First-principles data

Within LDA, ScTe (P63/mmc, hexagonal) is found to have a density of states within about 0.4 eV of the Fermi level of 0.548 states/eV per atom.
NbMoCo4 (F-43m, cubic) was studied in PBE, where its density of states within about 0.4 eV of the Fermi level equals 1.655 states/eV per atom.
Within PBE+D3(BJ), a nitrogen-on-carbon substitution (site 2 of 2) in ordered Sn1.5Ge0.5C (P3m1, trigonal) (12.5% N substitution) is found to have a density of states within about 0.4 eV of the Fermi level of 0.246 states/eV per atom.
A neutral nitrogen-site vacancy (site 5 of 5) in Ga3Al3N5P (P3m1, trigonal) (supercell of 36 atoms) was studied in r2SCAN, where its density of states within about 0.4 eV of the Fermi level equals 0.135 states/eV per atom.
Within PBEsol, a molybdenum-on-chromium substitution in Ti3CrN4 (Pm-3m, cubic) (1 out of 4) is found to have a density of states within about 0.4 eV of the Fermi level of 0.439 states/eV per atom, a spin polarisation near the Fermi level of 9.78 %, a net spin moment of the cell of 7.717 μB and a largest spin moment on one atom of 2.280 μB.
Cu was studied in PBEsol, where its density of states within about 0.4 eV of the Fermi level equals 0.292 states/eV per atom.
Within SCAN, WVO4 (Pmn21) is found to have a density of states within about 0.4 eV of the Fermi level of 0.310 states/eV per atom, a spin polarisation near the Fermi level of 47.75 % and a largest spin moment on one atom of 1.659 μB.
Si substituting for Al (site 1 of 2) in Ta3Mo3Al2C4 (P3m1) (25% Si) was studied in PW91, where its density of states within about 0.4 eV of the Fermi level equals 0.511 states/eV per atom.
Within rSCAN, Pb3C2Ge (P3m1) is found to have a density of states within about 0.4 eV of the Fermi level of 0.228 states/eV per atom.
Within r2SCAN, RuCuAl4 (R-3m) is found to have a density of states within about 0.4 eV of the Fermi level of 0.368 states/eV per atom.
Within PBE, an aluminum-on-zinc substitution in Zr2PtZn (P4mm, tetragonal) (25% Al substitution) is found to have a density of states within about 0.4 eV of the Fermi level of 0.589 states/eV per atom.
A neutral oxygen-site vacancy in cubic perovskite BaMoO3 (supercell of 40 atoms) was studied in PBE, where its density of states within about 0.4 eV of the Fermi level equals 0.455 states/eV per atom.
Within LDA, NiAl2 (I4/mmm, tetragonal) is found to have a density of states within about 0.4 eV of the Fermi level of 0.274 states/eV per atom.
Within PBE, a gallium-on-silicon substitution in ZnSiSb2 (P3m1, trigonal) (25% Ga substitution) is found to have a density of states within about 0.4 eV of the Fermi level of 0.222 states/eV per atom.
A zinc-on-aluminum substitution (site 4 of 5) in CdAl7 (P2/m, monoclinic) (2.38% Zn substitution) was studied in PBE, where its density of states within about 0.4 eV of the Fermi level equals 0.417 states/eV per atom.
Within revTPSS, an oxygen-on-carbon substitution in Mo3CrCN3 (P3m1, trigonal) (1 out of 4) is found to have a density of states within about 0.4 eV of the Fermi level of 0.479 states/eV per atom.